Q: What does rev-vdW-DF2 give for InGaSSe (R3m) (-2% biaxial strain in the (0001) plane)?
A: The E_strain is 6.635 meV atom⁻¹ and the direction-averaged in-plane stress σip (positive for tension) is -2.016 GPa.

Task: estimate the LDA result for zinc-blende InSb (+1.2% strain applied along the [110] axis).
Answer: E_strain 0.777 meV atom⁻¹ and axial stress under uniaxial loading (tensile positive) 0.676 GPa